Computed values

At the r2SCAN meta-GGA level, ErTeF (space group P4/nmm, tetragonal) shows an average volume per atom of 21.0 A^3/atom. At the DFT-LDA level, GaAlPSb (space group Pmc21, orthorhombic) (remark: doubtful: the gap is so narrow that the bands may be inverted) shows an average electron effective mass of 0.13 m_e. According to DFT-LDA, LiLaCoCu (space group C2, monoclinic) has a computed E_g of 0.00 eV. According to r2SCAN meta-GGA, W3Ir (space group Pm-3n) (remark: without LO-TO splitting) has a highest optical phonon frequency at Γ of 252 cm-1. At the DFT (PBEsol) level, CdGaSbTe (space group R3m) shows a lowest zone-center optical phonon frequency (negative if imaginary) of 33.45 cm-1, a lattice thermal conductivity (κ_xx + κ_yy + κ_zz)/3 at 300 K of 6.714 W/mK, a κ_L perpendicular to c at 300 K of 6.991 W/mK, a lattice thermal conductivity κ_L along c at 300 K of 6.160 W/mK and a directionally averaged lattice thermal conductivity at 300 K without isotope scattering of 6.846 W/mK. According to r2SCAN meta-GGA, La2SeO5 (space group Aem2, orthorhombic) (8 GPa) has a d_max from O to its first coordination shell of 2.345 Å and a volume change of -9.631 %. At the HSE06 hybrid DFT level, WAlO4 (space group C2/m, monoclinic) (+0.5% biaxial strain parallel to (010)) shows a lowest zone-center optical phonon frequency (negative if imaginary) of 158.2 cm-1. According to r2SCAN meta-GGA, V2Cr3 (space group I4/mmm, tetragonal) (biaxially strained by +1% in the (110) plane, cell otherwise fixed) has a computed E_g of 0.00 eV. According to r2SCAN meta-GGA, HfNbTa2Ge2 (space group Cmcm, orthorhombic) (2.5 GPa) has a d_max from Hf to its first coordination shell of 2.756 Å and a volume change of -1.380 %. At the r2SCAN meta-GGA level, NiPt3Au4 (space group R-3m) shows a theoretical density of 18.70 g/cm3, a mean nearest-neighbour (NN) spacing of 2.817 Å, a lattice parameter a of 5.634 Å, a c-axis length of 13.87 Å, an average nearest-neighbor distance around Pt (CN = 12) of 2.822 Å and an average nearest-neighbor distance around Ni (CN = 12) of 2.822 Å. At the DFT (PBEsol) level, HfAsBi (space group P4/nmm) (remark: doubtful) shows a density of states within about 0.4 eV of the Fermi energy of 0.239 states/eV per atom. According to PET-OMat-S (machine-learned potential), LuCoC2 (space group Amm2, orthorhombic) (remark: without LO-TO splitting) has a highest optical phonon frequency at Γ of 1329 cm-1. According to DFT (PBEsol), LaHfN2I (space group P21/m, monoclinic) (2 GPa) has an average volume per atom of 21.7 A^3/atom. At the evGW0@r2SCAN level, V2MoO8 (space group Cmm2, orthorhombic) shows a computed E_g of 2.52 eV. According to rev-vdW-DF2, GeSeTe (space group C2/m) (remark: without LO-TO splitting) has a highest optical phonon frequency at Γ of 208 cm-1. According to r2SCAN meta-GGA, ordered In0.75Ga0.25N (space group I-42m, tetragonal) has a formation energy per atom of -0.20 eV atom⁻¹.